rev-vdW-DF2 on r2SCAN+rVV10 geometries gives one Au atom on free-standing monolayer 1H-MoS2 with a vacancy of one Mo and three of its S neighbours (cut from the upper face) (remark: not checked against measurements; leaving the opening costs more) a barrier to pass through the sheet from its deepest site of 0.69 eV.
HSE06+rVV10 on r2SCAN+rVV10 geometries predicts that single Ir atom on suspended 1H-MoS2 monolayer with a 21.8° 5-7 tilt grain boundary having S-S bonds (remark: not checked against measurements; the path didn't fully converge; assumes that the spin changes freely; leaving the opening costs more) has a barrier to pass through the sheet from its deepest site of 2.29 eV.
RPBE on r2SCAN+rVV10 geometries gives one Zr atom on free-standing pristine monolayer 1T-PtS2 (remark: not checked against measurements) a barrier to pass through the sheet from its deepest site of 2.79 eV.
r2SCAN+rVV10 predicts that single W atom on freestanding graphene with an alternating N/O-substituted divacancy of 4 rim atoms (remark: not checked against measurements; assumes that the spin changes freely; leaving the opening costs more; a lower state that displaces an atom of the sheet isn't counted) has a barrier to pass through the sheet from its deepest site of 2.69 eV.